DFT results

With r2SCAN+rVV10, we obtain for Ba2AuInO5 (space group P4/mmm, #123) a theoretical Kane energy EP of the lowest direct interband transition of 0.00 eV.

With Boltzmann equation in r2SCAN, we obtain for Cu2CoRhO4 (space group P-3m1, #164) (temperature: 300) an isotropic average of the lattice thermal conductivity at 300 K at the r2SCAN level of 65.0 W m⁻¹ K⁻¹, a lowest directional κL at 300 K (r2SCAN, phonon BTE) of 61.37 W m⁻¹ K⁻¹, a ratio of maximum to minimum directional lattice thermal conductivity at 300 K from the Boltzmann transport equation with the r2SCAN functional of 1.09, an average phonon broadening relative to mode frequency at 300 K from the BTE with the r2SCAN functional of 1.0 % and a Wigner coherence term as a fraction of the total lattice thermal conductivity at 300 K (r2SCAN, Boltzmann transport) of 0.0 %.

Calculations on β-MgAgSb with r2SCAN, from the optical spectrum yield an intraband plasma energy ħω_p of 2.10 eV.

With r2SCAN, of the electrons alone, at long wavelengths, we obtain for NbRuAs (space group F-43m) a RI of 4.464 and a birefringence magnitude of 0.000.

Calculations on chalcopyrite CaGeN2 with DFT-r2SCAN yield a high-frequency dielectric constant ε∞ (r2SCAN) of 5.19.

With DFT-r2SCAN, we obtain for BaZnSi2O6 (space group C2/c) a cell volume per atom of 12.4 Å3/atom.

With DFT-r2SCAN, we obtain for Mg2BeAsN (space group P4/mmm, #123) a magnetic moment per atom of 0.00 μ_B/atom.

With r2SCAN+rVV10, we obtain for Li2CuAl (space group R-3m, #166) an energy above the convex hull of competing phases of 32 meV per atom.

Calculations on ordered Cs0.4K1.6UO4 (space group I4/mmm, #139) with r2SCAN+rVV10 yield a density ρ of 5.49 g/cm3, an energy above the convex hull of competing phases of 0 meV per atom and a crystal binding energy relative to isolated atoms of 5.62 eV per atom.

Calculations on CsPbCl2F (space group P4/mmm) with DFT-r2SCAN yield a cell volume per atom of 31.7 Å3/atom.

Calculations on NbPt3 (space group Pmmn, #59) with PET-OMAD, Reuss's bound at 300 K (on a structure that the potential relaxed and DFT didn't) yield a KR (300 K, MLIP) of 250 GPa.

With r2SCAN+rVV10, we obtain for Zn(NH3)CN2 (space group Cc, #9) a formation energy per atom of -0.25 eV per atom.